When an O atom (bonded to 4 Hf at 2.12 to 2.31 Å; 4.3 Å into the monoclinic HfO2(010) from the electrode's outer plane) in a stack of metal-insulator-metal stack (monoclinic HfO2(010), Mo(110) electrodes, O excess of 5.6 atoms/nm²) is calculated with r2SCAN (remark: one small model of the interface), the Bader charge of O (ground state) is -1.38 e and the gain of electrons on the atom with a core hole (in the bands within about 1 eV of the Fermi level) is 0.00.

We ran LDA on r2SCAN+rVV10 geometries on a free-standing rutile (P42/mnm) TiO2(100) slab with 6 cation layers (at -2% biaxial strain, bare) (remark: not checked against measurements) and found that its surface energy (mean of both faces, relative to the equally strained crystal) is 1.1 J/m2 and its magnitude of the difference between its faces' vacuum levels is 0.01 eV.

We ran ωB97X-D3(BJ) on gaseous Al(acac) (name: (acetylacetonato)aluminium) and found that its Hirshfeld charge on the Al atom is 0.11 e and its Hirshfeld charge on the acetylacetonato ligand is -0.11 e.

We ran r2SCAN+rVV10//rev-vdW-DF2 on CF3CHO adsorbed on the Rh(211) surface (remark: the same calculation in rev-vdW-DF2 missed its lab check on binding energies; the slab's lower magnetic state isn't used) and found that its harmonic free energy of adsorption at 10 Pa (200 °C) is -0.53 eV, its harmonic free energy of adsorption at 10 Pa (300 °C) is -0.26 eV and its harmonic free energy of adsorption at 10 Pa (400 °C) is 0.01 eV.

When the reaction [C2H3O2]* + Ru(C6H6)(chd) → [C2H3O2]Ru(C6H6)* + chd (Ru(C6H6)(chd) = (benzene)(1,3-cyclohexadiene)ruthenium) at a full inhibitor layer of acetic acid (bound by AcOH → C2H3O2* + ½ H2; 7.6 per nm²), less one molecule per cell, on clean Ru(0001) (1.57 nm² cell) is calculated with r2SCAN+rVV10 (remark: not checked against measurements; from a constrained structure, not a true saddle), the transition-state energy (relative to the separated reactants) is 2.30 eV and the activation barrier (from the adsorbed state) is 2.84 eV.

We ran rev-vdW-DF2 on (10-11)-oriented, silicon-terminated hexagonal MoSi2 with an atomic iodine overlayer (1.07 nm² cell) (remark: the surface itself rearranges) and found that its work function (0.9 per nm²) is 4.85 eV, its mean Bader charge per adsorbate (0.9 per nm²) is -0.37 e, its work function (1.9 per nm²) is 4.66 eV, its mean Bader charge per adsorbate (1.9 per nm²) is -0.38 e, its work function (2.8 per nm²) is 4.54 eV and its mean Bader charge per adsorbate (2.8 per nm²) is -0.38 e.

We ran RPBE ΔSCF on r2SCAN+rVV10 geometries on a C atom (bonded to 3 H and C; one of 6 alike) of gaseous tris(acetylacetonato)gallium (Ga(acac)3) (isolated molecule) (remark: its lab check passed, but lacked some of these elements) and found that its core-level C 1s binding energy (from the vacuum level, calibrated to one measured line) is 290.36 eV and its core-level C 1s binding-energy shift (relative to C bonded to 4 H in gaseous CH4) is -0.48 eV.

We ran RPBE-D3(0) on r2SCAN+rVV10 geometries on one N atom on free-standing pristine monolayer 1H-MoS2 (remark: r2SCAN+rVV10 missed the one such barrier measured; bonds of the sheet break open; a trap on the path costs more to leave; the atom probably desorbs more easily than it passes; partly strain, at r2SCAN+rVV10's lattice constant) and found that its barrier to pass through the sheet from where it lands is 1.62 eV.

We ran r2SCAN+rVV10 on o-ZrO2 (Pca2₁, polar) with 3.12% of O sites vacant and uncompensated ((001) film at 0% biaxial strain, Zr32O62 cell, single domain, axis 1 the long one and 3 along the polarization as counted from fluorite) (remark: not checked against measurements) and found that its piezoelectric constant d33,f of a clamped film (along its normal) is -6.07 pm/V.

We ran r2SCAN-D4//ωB97X-D3(BJ) on gaseous AlMeBr (name: bromo(methyl)aluminium) and found that its adiabatic ionization energy is 6.96 eV.

We ran rev-vdW-DF2 on the reaction N2H4* → 2 NH2* on Cu(111) (remark: not checked against measurements) and found that its reaction energy (each species adsorbed separately) is -0.95 eV.

We ran r2SCAN ΔSCF on a carbon–carbon defect pair (C(N)–C(Si)) in beta-Si3N4 (charge -3, on the N site with 3 Si at 1.73 to 1.74 Å, atom: C with 1 C at 1.37 Å, 1 N at 1.46 Å and 1 Si at 1.97 Å, part of the defect) (remark: such values missed their lab check) and found that its core-level C 1s binding-energy shift (relative to C on Si's site at charge 0) is -6.27 eV, its initial-state part of the C 1s shift (relative to C on Si's site at charge 0) is -5.90 eV and its final-state (screening) part of the C 1s shift (relative to C on Si's site at charge 0) is -0.37 eV.